crystal & system & method & remark & core-level Zn 2p binding-energy shift (relative to its element's mean in the defect-free film) [eV] \\
\hline
non-crystalline In-Zn oxide of metal composition In:Zn = 1:3 & Zn atom (with a share of the trapped electrons; neighbours O at 1.93 and 2.05 Å; nearest metal Zn at 2.58 Å; 1.93 Å from the defect) at an O vacancy holding one H (charge -1; as H on metal; the missing O was bonded to 2 In and 2 Zn; nearest metals Zn at 1.9 Å, In at 1.9 Å, Zn at 2.1 Å, In at 2.4 Å and Zn at 2.7 Å) & r2SCAN ΔSCF & not checked against measurements; a learned potential made the glass; it may ionize in a larger cell; metals trap two of the electrons, and in HSE06 such forms are almost never as stable as charge +1; without the cell's charged background, about 0.2 eV higher per unit of positive charge & 0.23 \\